Calculated properties

- HfZrO$_4$ (HZO) (Pc, No. 7), C$_\text{O}$–Al$_\text{Zr}$ complex, polar orthorhombic phase, Hf and Zr in alternate (001) planes, charge +3, on the O site with 2 Zr at 2.04 to 2.16 Å and 1 Hf at 2.13 Å: r2SCAN Bader charge of O (one atom 1.9 Å from the defect's centre) -1.28 e, Bader charge of O (one atom 2.0 Å from the defect's centre) -1.31 e, Bader charge of O (one atom 2.3 Å from the defect's centre) -1.43 e, Bader charge of O (mean over 2 atoms 2.4 Å from the defect's centre) -1.44 e, Bader charge of O (one atom 2.6 Å from the defect's centre) -1.41 e, Bader charge of O (one atom 2.9 Å from the defect's centre) -1.31 e
- amorphous InGaZnO$_4$, O atom (bonded to 1 In, 2 Ga and 1 Zn; 3.08 Å from the defect) at an O vacancy holding one H (charge +1; as H on metal; the missing O was bonded to 2 Ga and 1 Zn; nearest metals Ga at 1.8 Å, Zn at 1.8 Å, Ga at 2.9 Å, Zn at 3.8 Å and Ga at 3.9 Å): r2SCAN (remark: not checked against measurements; a learned potential made the glass; without the cell's charged background, about 0.2 eV higher per unit of positive charge; with the core hole its sign may differ) initial-state O 1s binding-energy shift (relative to its element's mean in the defect-free film) 0.65 eV, initial-state O 1s binding-energy shift (relative to the same atom without the defect) 0.12 eV
- AlN (aluminum nitride) (P6$_3$mc, No. 186), ordered alloy with cadmium at a site fraction x = 1/8 on the aluminum sublattice, wurtzite structure, neutral Al7CdN8 cell of symmetry P3m1, in shear on (10-10) along [-12-10], other stresses relaxed: HSE06 on r2SCAN geometries (remark: on a coarse k-mesh that may miss the band edges) band gap (from the highest filled to the lowest empty level, so zero if the guest adds carriers, at r2SCAN's highest stress) 0.00 eV
- gas-phase reaction Ca(NMe2)2 → CaH(NMe2) + MeN=CH2: transition-state theory on PBE0-D3(BJ) (remark: not checked against measurements; the saddle lies below the separated products) log10 of the high-pressure rate constant in s⁻¹ (200 °C) 0.1, log10 of the high-pressure rate constant in s⁻¹ (300 °C) 3.5, log10 of the high-pressure rate constant in s⁻¹ (400 °C) 5.8
- amorphous In-Ga-Zn-O (In:Ga:Zn = 2:3:1), interstitial H (charge 0; as H on metal; nearest metals Zn at 1.9 Å, Zn at 1.9 Å, In at 2.8 Å, In at 3.0 Å and Ga at 3.2 Å): HSE06 on r2SCAN geometries (remark: not checked against measurements; a learned potential made the glass; this form is never the stable one in HSE06) standard deviation of the whole ESR pattern from In, Ga and H hyperfine splittings 17.4 mT, standard deviation of the whole ESR pattern from In, Ga and H hyperfine splittings (without the nucleus that adds most) 6.7 mT, participation ratio of the spin (as a share of a cell of about 170 atoms) 0.041
- reaction BH$_3$* + Br* → BH$_2$* + HBr* on the Mo(111) surface: harmonic transition-state theory on RPBE//rev-vdW-DF2 (remark: only an estimate, as no saddle converged) log10 of the forward rate constant in s⁻¹ (200 °C, per site at unit coverages) -11.5, log10 of the forward rate constant in s⁻¹ (300 °C, per site at unit coverages) -7.1, log10 of the forward rate constant in s⁻¹ (400 °C, per site at unit coverages) -4.0, log10 of the backward rate constant in s⁻¹ (300 °C, per site at unit coverages) 10.0
- CHOH(a) → HCO(a) + H(a) on the Co(0001) facet: RPBE//rev-vdW-DF2 activation barrier from the adsorbed reactant 0.72 eV
- dehydrated amorphous SiO$_2$ surface exposing strained silicon atoms and bearing 1.4 free OH groups per square nanometer, C atom (in C6H10; bonded to 2 C, and to Si of the surface) of reacted 3-hexyne (inserted into a surface Si-O bond), coverage 0.69 per nm²: r2SCAN+rVV10 (remark: one small patch, and a learned potential made the glass; the surface is metastable, as it has a lower form; other products may be lower) shortest bond length C-C 1.34 Å, longest bond length C-C 1.51 Å, bond length C-Si (to the surface) 1.82 Å, height above the adsorbate-free surface's top heavy atom 0.0 Å
- gaseous MoClBr4⁻, triplet, anion of: tetrabromochloromolybdenum: ωB97M-V//ωB97X-D3(BJ) (remark: the singlet is spin-contaminated, so the true gap is probably about twice this) electronic energy of the singlet relative to the triplet 0.36 eV
- (2×1)-reconstructed Si(100) carrying one F on every dimer atom, etch step (*Ge)2SiF2 + HF(g) → (*Ge)SiF3 + *GeH (HF breaking the Si-Ge back bond; once the site has reacted with 1 F2; Ge in place of two of the site's Si neighbours), 1.18 nm² cell: transition-state theory on rev-vdW-DF2//r2SCAN+rVV10 (remark: r2SCAN+rVV10 missed its lab check on barriers) log10 of the rate of crossing the barrier in s⁻¹ (from the gas at 1 Torr, per free site, 25 °C) -13.0, log10 of the rate of crossing the barrier in s⁻¹ (from the gas at 1 Torr, per free site, 250 °C) -6.3, log10 of the rate of crossing the barrier in s⁻¹ (from the gas at 1 Torr, per free site, 600 °C) -2.6, log10 of the rate constant of crossing the barrier in s⁻¹ (from the adsorbed state, 25 °C) -7.4, log10 of the rate constant of crossing the barrier in s⁻¹ (from the adsorbed state, 250 °C) 1.0
- In-Zn-O in the amorphous phase (In:Zn at. ratio 2:1), 12 O atoms (those within 4 Å of the defect) at an O vacancy (charge +2; the missing O was bonded to 4 In; nearest metals In at 2.0 Å, In at 2.1 Å, In at 2.3 Å, In at 2.6 Å and In at 3.4 Å): r2SCAN (remark: not checked against measurements; a learned potential made the glass; without the cell's charged background, about 0.2 eV higher per unit of positive charge) mean initial-state O 1s binding-energy shift (relative to the same atoms without the defect) 0.14 eV
- the gas-phase reaction HfCl3(NEtMe) → HfCl3 + NEtMe: PBE0-D3(BJ) Hf-N distance to the leaving ligand in the reactant 1.966 Å, total Wiberg-Mayer bond order to the leaving ligand 1.12, relaxed force constant of the bond that breaks 384 N/m, Bader charge on the leaving ligand in the reactant -0.47 e, electronic dissociation energy to unrelaxed fragments 433 kJ/mol
- an isolated pair of neutral K and In atoms, lowest electronic state found, head-on collision, by centre-of-mass energy: scalar-relativistic CCSD(T) (remark: not checked against measurements) distance of closest approach (at 1000 eV) 0.596 Å, distance of closest approach (at 3000 eV) 0.4031 Å
- gaseous RuH3, name: ruthenium trihydride: ωB97X-D3(BJ) Ru-H distance (center to ligand) 1.561 Å, H-Ru-H angle 100 degrees
- tBuOH adsorbed on bare C54-TiSi2(001), coverage 0.64 per nm², intact: r2SCAN+rVV10 (remark: the thin slab distorts; the surface is metastable, as it has a lower form) shortest bond from adsorbate O to surface Ti 2.15 Å, largest change in C-O bond length on adsorption 0.036 Å
- gas-phase reaction GeCl(OH)3 → Ge(OH)3 + Cl: a collision-limit estimate on ωB97M-V//PBE0-D3(BJ) (remark: not checked against measurements) log10 of an upper bound on the high-pressure rate constant in s⁻¹ (200 °C) -27.0, log10 of an upper bound on the high-pressure rate constant in s⁻¹ (300 °C) -19.3, log10 of an upper bound on the high-pressure rate constant in s⁻¹ (400 °C) -13.9
- a-HfO$_2$ (6.7 OH/nm²), reaction [C2H5O]* + HfCl4 → Cl* + [C2H5O]HfCl3 at a full inhibitor layer of ethanol (bound by EtOH + OH* → C2H5O* + H2O; 5.9 per nm²), less one molecule per cell,, 1.19 nm² cell, gas at 10 Pa: transition-state theory on rev-vdW-DF2//r2SCAN+rVV10 (remark: not checked against measurements; from a constrained structure, not a true saddle; in the adsorbed product the ligand only bridges to the surface; one patch of a glass that a learned potential made; the separated products may be too high; the top may be a constrained point on the way into the layer; with estimated vibrations) log10 of the net rate per site in s⁻¹, ignoring competing reactions (150 °C) 1.8, log10 of the net rate per site in s⁻¹, ignoring competing reactions (250 °C) 1.3, log10 of the net rate per site in s⁻¹, ignoring competing reactions (350 °C) 1.0
- In-Zn-O in the amorphous phase (In:Zn at. ratio 1:3), O atom (neighbours Zn at 1.95 Å (which has 4 O), Zn at 1.99 Å (4 O), Zn at 2.00 Å (4 O), Zn at 2.02 Å (4 O); 2.69 Å from the defect) at interstitial H (charge 0; as H on metal; nearest metals Zn at 1.7 Å, Zn at 2.1 Å, Zn at 2.5 Å, Zn at 2.8 Å and Zn at 3.1 Å): LAK on r2SCAN geometries (remark: a learned potential made the glass; the structure isn't a minimum in HSE06; this form is never the stable one in HSE06) net s spin on the atom (in its PAW sphere) 0.003 electrons, net p spin on the atom (in its PAW sphere) 0.079 electrons
- Si (Fd-3m) with B on 0.781% of the Si sites (3.9×10²⁰ cm⁻³), periodic array of neutral dopants, at the undoped r2SCAN lattice, no spin-orbit coupling: r2SCAN (remark: the same calculation in HSE06 missed its lab check) calculated change in the band gap (undoped host with as many holes in jellium) 0.008 eV, optical effective mass (undoped host with as many holes in jellium) 0.344 m_e, unscreened plasma energy (undoped host with as many holes in jellium) 1.25 eV
- clean copper (111) surface, (cyclopentadienyl)tris(dimethylamido)hafnium adsorbed on a full inhibitor layer of pivalic acid (bound by tBuCOOH → C5H9O2* + ½ H2; 3.4 per nm²), less one molecule per cell,, 1.48 nm² cell: transition-state theory on r2SCAN+rVV10 (remark: not checked against measurements; the inhibitors move aside, over an unknown barrier; with estimated vibrations) Arrhenius activation energy of molecular desorption (250 °C) 1.21 eV, log10 of the prefactor of molecular desorption in s⁻¹ (250 °C) 19.1, log10 of the rate constant of molecular desorption in s⁻¹ (150 °C) 4.7, log10 of the rate constant of molecular desorption in s⁻¹ (250 °C) 7.4, log10 of the rate constant of molecular desorption in s⁻¹ (350 °C) 9.3
- clean ruthenium (0001) surface, reaction [C4H7O2]* + HfCp(NMe2)3 → NMe2* + [C4H7O2]Hf(C5H5)(NMe2)2* (HfCp(NMe2)3 = (cyclopentadienyl)tris(dimethylamido)hafnium) at a full inhibitor layer of butanoic acid (bound by nPrCOOH → C4H7O2* + ½ H2; 6.3 per nm²), less one molecule per cell,, 1.57 nm² cell: optB88-vdW//r2SCAN+rVV10 (remark: not checked against measurements; a structure isn't fully relaxed; a surface atom is drawn up, over an unknown barrier; from a constrained structure, not a true saddle; its electronic state is in doubt) transition-state energy (relative to the separated reactants) 5.82 eV, activation barrier (from the adsorbed state) 6.66 eV
- gaseous InCl(OH)2, name: chlorodihydroxoindium: ωB97M-V without VV10//ωB97X-D3(BJ) (remark: not checked against measurements) mean static electronic polarizability 8.41 Å³
- rs-ZnO with 8.33 cation% Ca, stress-free, one quasi-random Zn44Ca4O48 cell: PBEsol (remark: not checked against measurements) lattice constant a 4.307 Å
- isolated F⁰–Sn⁰ atom pair, lowest electronic state found, relative to the separate atoms: scalar-relativistic ωB97M-V (remark: not checked against measurements) interaction energy (0.2 Å apart) 8315.3 eV, interaction energy (0.25 Å apart) 5119.9 eV, interaction energy (0.3 Å apart) 3361.5 eV, interaction energy (0.35 Å apart) 2336.4 eV, interaction energy (0.4 Å apart) 1684.7 eV, interaction energy (0.45 Å apart) 1228.1 eV
- W (tungsten) (Im$\bar{3}$m, No. 229): RPBE cohesive energy 7.65 eV/atom [lab value: cohesive energy 849.4 kJ/mol (enthalpy of atomisation)]
- adsorbate-free W(110) against non-crystalline Si$_3$N$_4$ with 4.3 NH$_2$ and 4.3 NH per square nanometre, initial uptake of tetrakis(dimethylamido)molybdenum after the inhibitor aniline (100 Pa; a full layer wherever it stays), precursor at 10 Pa: transition-state theory on rev-vdW-DF2//r2SCAN+rVV10 (no better than guessing on published processes) (remark: this method missed its lab check on sticking probabilities; first steps on ideal surfaces, not a film's selectivity; one patch of a glass that a learned potential made; the reference surface relaxed to a lower form; the slab has a lower form; this approach missed its lab check on selectivity; uptake on W(110) may be too high) log10 of the uptake rate on W(110) over that on Si3N4 (150 °C) -0.3, log10 of the uptake rate on W(110) over that on Si3N4 (250 °C) -0.8, log10 of the uptake rate on W(110) over that on Si3N4 (350 °C) -1.2
- C_Rh defect 2.3 Å beneath the Al/Rh-terminated (110) surface of RhAl, C relaxes off the site: RPBE on rescaled rev-vdW-DF2 geometries (remark: the same calculation in rev-vdW-DF2 missed its lab check on pure metals; metastable, as the impurity lies over 1 eV lower away from the site) substitution energy (C taken from gaseous CH4 minus 2 H2, Rh returned to solid Rh) 6.51 eV, segregation energy (from the like site 4.3 Å deep, negative if this site is favored) -0.35 eV
- interstitial F in a heterostructure of monoclinic ZrO$_2$(010) between TiN(001) electrodes, 1.9 Å from the electrode's outer plane at interface 1, 9.2×10¹³ per cm²: PBEsol (remark: one site in one model; the defect moves or rebonds away from this site; not checked against measurements) formation energy at the electrode's Fermi level (against F2 molecules) -4.67 eV
- the gas-phase reaction AlHBr2 → AlBr + HBr: transition-state theory on CCSD(T)//PBE0-D3(BJ) with Lindemann falloff (remark: the same calculation in ωB97M-V missed its lab check on main-group rates) log10 of the rate constant in s⁻¹ (300 °C, in 100 Pa of N2) -12.6
- a-SiOC (9 at.% C, H-free, Si$_{42}$C$_{10}$O$_{64}$ supercell), one HF molecule, at one cell's lowest site, centred 2.59 Å from the nearest atom of the undisturbed glass, closest contact H to O 1.68 Å, at rest: r2SCAN+rVV10 (remark: the glass is a bond-switching model; for the intact gas, which may also react with the glass) harmonic wavenumber of the guest with the glass held still (highest mode) 3520 cm-1, harmonic wavenumber of the guest with the glass held still (2nd highest mode) 770 cm-1, harmonic wavenumber of the guest with the glass held still (3rd highest mode) 620 cm-1, harmonic wavenumber of the guest with the glass held still (4th highest mode) 200 cm-1, harmonic wavenumber of the guest with the glass held still (5th highest mode) 120 cm-1, harmonic wavenumber of the guest with the glass held still (6th highest mode) 80 cm-1
- α-Al$_2$O$_3$(0001) slab with a fluorinated surface holding 10.2 F per nm², reaction Al* + 3 F* + Sn(acac)2(g) → Al vacancy + AlF2(acac)(g) + SnF(acac)(g) at a top Al atom (originally bonded to 3 F and 3 O), in a rebuilt form of the surface, 1.37 nm² cell: RPBE//r2SCAN+rVV10 (remark: r2SCAN+rVV10 missed its lab check on which materials etch; the starting site has a lower form; the surface has many rebuilt forms, and lower ones may exist) overall reaction energy per atom removed 1.39 eV
- gas-phase reaction Al(nPr)Cl2 → AlHCl2 + propene: transition-state theory on ωB97M(2)//PBE0-D3(BJ) (remark: not checked against measurements) log10 of the high-pressure rate constant in s⁻¹ (200 °C) -3.3, log10 of the high-pressure rate constant in s⁻¹ (300 °C) -0.5, log10 of the high-pressure rate constant in s⁻¹ (400 °C) 1.5